First-principles data

| Formula | Symmetry | Functional | Result | experimental value |
|---|---|---|---|---|
| Ir4CuB3 | Pmmm | r2SCAN | λ at the reflectance dip 520 nm; reflectance R(λ_dip) 44 % | - |
| weberite Na2NiFeF7 | - | r²SCAN+U | Curie temperature 87 K; T_ord (mean field) 144 K; Weiss temperature θW -117 K; spin-wave bandwidth 40 meV; magnon stiffness constant D 106 meV Å²; exchange stiffness parameter 0.93 pJ/m | Curie temperature 88 K (weberite), Curie-Weiss temperature -50 K |
| DyPtP | P-6m2 | r2SCAN | nearest-neighbour bond length d(Pt–P) 2.37 angstrom; nearest-neighbour bond length d(Dy–Pt) 3.06 angstrom | - |
| Y10Os2Br15 | P-1 | r²SCAN+rVV10 | g(EF) 0.11 per eV per atom | - |
| BaLa5Se8 | I-4 | r²SCAN+rVV10 | nearest-neighbour bond length d(La–Se) 3.03 angstrom; nearest-neighbour bond length d(Ba–Se) 3.18 angstrom | - |
| Y3Cu2Al9 | Immm | r2SCAN | interband imaginary permittivity ε″ at 3 eV 21; interband imaginary permittivity ε″ at 5 eV 7.0 | - |
| LaYPd4Ge2 | P-6m2 | r2SCAN | plasma frequency ωp 5.08 eV; root mean square (RMS) electron velocity on the Fermi surface 5.81 ×10⁵ m/s; resistivity–mean free path product (ρλ) 12.2 ×10⁻¹⁶ Ω m²; plasma frequency along the direction where it is lowest 3.56 eV; max. plasma freq. 5.69 eV; product of resistivity and electron mean free path along the most favourable axis 10.3 ×10⁻¹⁶ Ω m² | - |
| CaCoFeF6 | P42nm | r²SCAN+U | average QTAIM atomic volume of Ca 11.6 Å3; average QTAIM atomic volume of Co 9.5 Å3; average QTAIM atomic volume of Fe 10.0 Å3; average QTAIM atomic volume of F 14.6 Å3 | - |